Calculated properties

Bi2S3, sheet by DFT-PBE -> E_vac − E_CBM 5.36 eV
Ni3Pd2PtSi3 [Pm], (001) biaxial strain, ε = -1% by DFT-PBE -> V/N 13.1 A^3/atom
Zr2SrBaO6 [P4/mmm] by HSE06@PBE -> computed electronic band gap 5.13 eV
Nb3S4 [P63/m] by DFT (r2SCAN) -> V/N 19.5 A^3/atom